First-principles data

HSE gives Hf(AsO₄)Cl (C2/c) a computed energy band gap of 5.93 eV. r²SCAN gives LiFeF₄ (Pnc2) a largest local moment of 3.95 Bohr magnetons, a μ_0M_s of 0.00 T and an E(lowest non-FM order) − E(FM) of -76 meV per magnetic atom. r²SCAN gives Ca2BN2 (C2/m) a volume of 14.7 Å^3/atom. r2SCAN+U+rVV10 predicts that HgFeI₄ (I222) has a ρ_calc of 5.43 g/cm3 and an energy relative to the most stable decomposition products of 25 meV/atom. r²SCAN predicts that L12-ordered CoPd₃ has a volume of 14.2 Å^3/atom. r2SCAN+U gives FeVO₃ (Pna2₁) an enthalpy of formation of -2.03 eV/atom. r²SCAN gives PaNi₂B₂ (I4/mmm) a volume of 11.7 Å^3/atom. r2SCAN+rVV10 gives RaPtI6 (R-3) an enthalpy of formation of -0.78 eV/atom. HSE gives CuRhF₆ (R3̄) a net magnetic moment μ of 0.25 μB/atom. r2SCAN+U predicts that Na2CoCl4 (Pnma) has a ρ_calc of 2.33 g/cm3 and an energy relative to the most stable decomposition products of 6 meV/atom. r2SCAN+U predicts that CsVF6 (R-3) has a volume of 17.0 Å^3/atom. r2SCAN+U gives BaFeAlO₄ (Pm) a computed min. direct gap of 3.69 eV. r²SCAN predicts that BaMnCoP2 (P4/mmm) has a ρ_calc of 5.34 g/cm3, an energy relative to the most stable decomposition products of 15 meV/atom, a crystal binding energy relative to isolated atoms of 4.29 eV/atom and a density of states at the Fermi energy of 0.20 per eV per atom. r²SCAN predicts that Sr₂CaAg₂ (P4/mbm) has a ρ_calc of 4.36 g/cm3, a crystal binding energy relative to isolated atoms of 2.53 eV/atom and a density of states at the Fermi energy of 0.745 per eV per atom. PBE0 predicts that LiBF4 (I-4) has a net magnetic moment μ of 0.00 μB/atom. HSE predicts that LaBiAl₂O₆ (Imm2) has a net magnetic moment μ of 0.00 μB/atom. r²SCAN predicts that Hg (I4/mcm) has a net magnetic moment μ of 0.00 μB/atom. r²SCAN gives RbCuCl₃ (C2/c) an enthalpy of formation of -1.38 eV/atom. r²SCAN predicts that FeNiPt (Imm2) has a net magnetic moment μ of 1.39 μB/atom. r²SCAN gives K3YIr2O9 (P-6m2) a largest local moment of 0.94 Bohr magnetons, a μ_0M_s of 0.00 T and an E(lowest non-FM order) − E(FM) of -191 meV per magnetic atom. r2SCAN+U gives CuMnTeO₆ (Pnn2) a largest local moment of 2.66 Bohr magnetons, a μ_0M_s of 0.24 T and an E(lowest non-FM order) − E(FM) of -41 meV per magnetic atom. r²SCAN predicts that ScCr₆Ge₆ (P6/mmm) (without spin polarization) has an enthalpy of formation of -0.07 eV/atom. G₀W₀@r2SCAN gives Th3Pt3Bi4 (I-43d) (start: r²SCAN) a min. Eg^dir (G0W0, r2SCAN start) of 1.05 eV and a lowest direct bandgap relative to the fundamental bandgap (one-shot GW from r2SCAN) of 0.03 eV. r²SCAN gives KCoO₃ (Pm3̄m) a ρ_calc of 4.41 g/cm3, a crystal binding energy relative to isolated atoms of 3.81 eV/atom and a density of states at the Fermi energy of 0.513 per eV per atom.